compound & space group & method & result \\
\hline
monoclinic MnNa$_2$Se$_2$S & C2/m & r2SCAN & electron mass (at 10° from [10−1]) 1.3 m_e; electron mass (at 14° from [101]) 2.4 m_e; electron mass (along b) 3.4 m_e \\
monoclinic Sr$_3$Se$_2$O$_6$Cl$_2$ & C2 & r2SCAN & electron mass (along a) 1.5 m_e; electron mass (normal to the ab plane) 1.8 m_e; electron mass (along b) 1.9 m_e \\
Ra2SrS3 & P-3m1 & r2SCAN+rVV10 & electron mass (in the ab plane) 0.45 m_e; electron mass (along c) 0.46 m_e \\
monoclinic V$_2$AgO$_6$H & C2/c & r2SCAN & electron mass (at 11° from c) 2.8 m_e; electron mass (at 11° from the normal to the bc plane) 6.1 m_e; electron mass (along b) 8.5 m_e \\